Simulation summary

Within r²SCAN, rhombohedral LiPt2Bi3 [R3m, rhombohedral] is found to have a magnetic moment of 0.00 μB per atom.

Within PBEsol, MgTi2CdC [P3m1] is found to have a magnetic moment of 0.00 μB per atom.

tetragonal LaPtAuCd2 [I4mm, tetragonal] was studied in r²SCAN, where its magnetic moment equals 0.00 μB per atom.

Within r²SCAN, cubic Li2SrPb [Fm-3m, cubic] is found to have a magnetic moment of 0.00 μB per atom.

Within r²SCAN, trigonal Ti3Mo2Cd [P-3m1, trigonal] is found to have a magnetic moment of 0.00 μB per atom.

triclinic CsAlGe2Te6 [P1, triclinic] was studied in PBE, where its magnetic moment equals 0.00 μB per atom.

Within r²SCAN, tetragonal RaHfS3 [I4/mcm, tetragonal] is found to have a magnetic moment of 0.00 μB per atom.

Within r²SCAN, KNaNb2O6 [Cm] is found to have a magnetic moment of 0.00 μB per atom.

tetragonal Li2HgSiO4 [I-42m, tetragonal] was studied in r²SCAN, where its magnetic moment equals 0.00 μB per atom.

Within r²SCAN, rhombohedral NaLiPb2Te3 [R3m, rhombohedral] is found to have a magnetic moment of 0.00 μB per atom.

cubic Ca2TlPb [Fm-3m, cubic] was studied in PBE, where its magnetic moment equals 0.00 μB per atom.

tetragonal SrYSn6 [P4/mmm, tetragonal] was studied in PBE, where its magnetic moment equals 0.00 μB per atom.

orthorhombic YPdGe [Imm2, orthorhombic] was studied in r²SCAN, where its magnetic moment equals 0.00 μB per atom.

Within r²SCAN, rhombohedral Ba2PI [R-3m, rhombohedral] is found to have a magnetic moment of 0.00 μB per atom.

chalcostibite CuSbS2 [Pnma] was studied in r2SCAN+rVV10, where its magnetic moment equals 0.00 μB per atom.

trigonal Li7TiSi [P3m1, trigonal] was studied in r²SCAN (remark: the magnetic order is undecided), where its magnetic moment equals 0.20 μB per atom.